In4NAs3 in R3m, -2.4% biaxial strain in the (0001) plane, other dimensions held
functional: optB88-vdW
density of states within about 0.2 eV of the Fermi energy: 0.114 states/eV per atom
strain energy: 12.50 meV/atom
mean in-plane stress (negative in compression): -3.340 GPa

CoPtAl2 in Pmc21
functional: r2SCAN+rVV10
cell volume per atom: 13 Å3/atom